Calculated properties

## Rb6Cu3MnTa2Se4S8 (space group Fddd), (113) surface
r2SCAN results
surface formation energy: 0.21 J/m²

## Na2WO4 (space group Fd-3m), (100) surface
r2SCAN results
surface formation energy: 0.54 J/m²

## tetragonal Cd<sub>2</sub>(SO<sub>4</sub>)S(110) (space group #122)
r2SCAN results
surface formation energy: 0.26 J/m²

## Rh11PdIn20Ga4Te4 (space group Amm2), (301) surface
r2SCAN results
surface formation energy: 0.90 J/m²

## tetragonal YCuOBr<sub>2</sub>(001) (space group #129), another cut
r2SCAN results
surface formation energy: 0.23 J/m²

## KPtGa6 (space group P4/mmm), (001) surface
r²SCAN+rVV10 results
surface formation energy: 0.95 J/m²

## tetragonal tantalum oxide Ta<sub>2</sub>O<sub>5</sub>(001) (space group #119)
r2SCAN results
remark: may be polar
surface formation energy: 1.39 J/m²

## trigonal NaPt<sub>8</sub> intermetallic (space group #156), (0001) surface plane
r2SCAN results
surface formation energy: 1.16 J/m²

## cubic Mo<sub>3</sub>Ru intermetallic (space group #223), (110) surface plane
r2SCAN results
surface formation energy: 3.09 J/m²

## PtW2N3 (space group P-6m2), (10-12) surface
r2SCAN results
surface formation energy: 2.68 J/m²

## Bi3B4Br5 (space group P1), (1-10) surface
r²SCAN+rVV10 results
remark: perhaps lowered by a distortion
surface formation energy: 0.19 J/m²

## orthorhombic magnesium indium tin arsenide MgInSnAs<sub>3</sub>(100) (space group #44)
r²SCAN+rVV10 results
surface formation energy: 0.77 J/m²

## monoclinic scandium oxide Sc<sub>2</sub>O<sub>3</sub>(100) (space group #12), another cut
r²SCAN+rVV10 results
surface formation energy: 1.49 J/m²

## trigonal aluminum chromium vanadium oxide Al<sub>5</sub>Cr<sub>2</sub>V<sub>5</sub>O<sub>18</sub>(01-14) (space group #147)
r2SCAN results
surface formation energy: 1.50 J/m²

## tetragonal titanium tungsten oxide TiWO<sub>5</sub>(001) (space group #85)
r²SCAN+U+rVV10 results
surface formation energy: 0.54 J/m²

## orthorhombic ordered InAs<sub>0.25</sub>P<sub>0.75</sub>(111) (space group #38)
r²SCAN+rVV10 results
surface formation energy: 0.95 J/m²